{"compound": "zinc blende InP", "system": "P on the In site neighboring P-site C (PIn–CP), charge -1, C3v symmetry, local vibrational mode: the 5th highest of 6, in a phonon gap", "method": "r²SCAN", "fraction of the mode's kinetic energy on an In atom 2.34 Å from the defect's C (2nd largest fraction among 3 such atoms)": 0.04, "fractional contribution to the mode's kinetic energy from the 3rd largest contributor of 3 indium atoms 2.34 Å from the defect's carbon": 0.04, "squared amplitude of the normalised mass-weighted eigenvector on a nearby In atom (highest value among 3 such atoms)": 0.02, "mode kinetic energy fraction on the 2nd-largest contributor of 3 nearby In atoms": 0.02, "modal KE fraction (nearby In, 3rd highest value of 3)": 0.02, "angular deviation from ⟨111⟩ of the motion of the phosphorus atom in the defect [°]": 1}
{"compound": "sapphire (Al₂O₃)", "system": "Al-site C neighboring Al-site C (CAl–CAl), charge -2, Ci symmetry, local vibrational mode: the highest of 5, shared by the defect's C and C", "method": "r²SCAN", "proportion of the vibrational mode's kinetic energy carried by one atom of the defect's carbon pair": 0.47, "fraction of the mode's kinetic energy on the other of the two defect C atoms": 0.47, "mode kinetic energy fraction on O at 1.31 Å from the defect C atom (higher value of 2 such neighbors)": 0.02, "fractional contribution to the mode's kinetic energy from the smaller contributor of 2 oxygen atoms 1.31 Å from the defect's carbon": 0.02, "angle between the c axis and the displacement of the other of the two C atoms in the defect [°]": 70}
{"compound": "wurtzite GaN", "space_group": "P63mc", "system": "Mn on Ga's site next to S on N's site, charge +1, Cs symmetry, local vibrational mode: the 3rd highest of 3, in a phonon gap", "method": "r²SCAN", "fractional contribution of the defect's sulfur atom to the kinetic energy of the mode": 0.67, "fractional contribution to the mode kinetic energy from a Mn neighbour 2.31 Å away from the S of the defect": 0.11, "fractional contribution to the mode kinetic energy from a Ga neighbour 2.25 Å away from the S of the defect": 0.10, "inclination to the c axis of the motion of the sulfur atom in the defect [°]": 23}
{"compound": "4H-SiC", "system": "Si-site Ti neighboring Si-site Mg (TiSi–MgSi), 4H polytype, charge -1, C1 symmetry, local vibrational mode: the 3rd highest of 4, mostly of atoms other than the defect's Mg, in a phonon gap", "method": "r²SCAN", "fractional contribution to the mode kinetic energy from a C neighbour 2.06 Å away from the Mg of the defect": 0.59, "fractional contribution of the defect's magnesium atom to the kinetic energy of the mode": 0.08, "squared amplitude of the normalized mass-weighted eigenvector on a Ti atom close to the defect": 0.07}